First-principles data

PBEsol on HSE06 geometries predicts that Nb on Ga's site in wurtzite GaN (space group P63mc) (charge 0, spin 1, about C3v symmetry, nucleus: N with 3 Ga at 1.93 Å and 1 Nb at 2.16 Å, 2.16 Å from the atom with the most spin) has an isotropic part of the nitrogen-14 hyperfine tensor of -2.50 MHz, a ¹⁴N anisotropic hyperfine constant b (A∥ = a + 2b) of -0.59 MHz, a quadrupolar coupling constant C_Q for nitrogen-14 of -0.97 MHz and a spin density integrated over the atom's Voronoi cell of 0.073 electrons.
r²SCAN on HSE06 geometries predicts that a complex of a scandium dopant on an aluminum site and an aluminum-site vacancy in AlN (charge -2, spin 1/2, about C1 symmetry, nucleus: N with 4 Al at 1.88 to 1.90 Å, 2.89 Å from the atom with the most spin) (remark: in a test radical the isotropic part was over 25% off the all-electron value) has an isotropic part of the nitrogen-14 hyperfine tensor of 4.58 MHz and a ¹⁴N anisotropic hyperfine constant b (A∥ = a + 2b) of 2.04 MHz.
hybrid DFT (HSE06) gives B on Si's site next to Hf on Si's site in β-Si3N4 (space group P63/m) (charge 0, spin 1/2, about Cs symmetry, nucleus: N with 1 B at 1.56 Å and 2 Si at 1.73 to 1.74 Å, 2.5 Å from the atom with the most spin, mean of 2 alike) an isotropic part of the nitrogen-14 hyperfine tensor of 4.84 MHz, a ¹⁴N anisotropic hyperfine constant b (A∥ = a + 2b) of 2.68 MHz, a quadrupolar coupling constant C_Q for nitrogen-14 of -2.45 MHz, a quadrupolar asymmetry parameter η_Q of 0.38, a spin density integrated over the atom's Voronoi cell of 0.045 electrons and a s-projected spin magnetization within the atom's PAW sphere of 0.002 electrons.
hybrid DFT (HSE06) gives N on B's site next to O on N's site in h-BN (space group P63/mmc) (at the measured lattice, charge 0, spin 1/2, about Cs symmetry, nucleus: N with 2 N at 1.39 Å, part of the defect and with the most spin) an isotropic part of the nitrogen-14 hyperfine tensor of 42.4 MHz, a ¹⁴N anisotropic hyperfine constant b (A∥ = a + 2b) of 40.9 MHz, a quadrupolar coupling constant C_Q for nitrogen-14 of 4.60 MHz, a quadrupolar asymmetry parameter η_Q of 0.59, a spin density integrated over the atom's Voronoi cell of 0.677 electrons and a s-projected spin magnetization within the atom's PAW sphere of 0.023 electrons.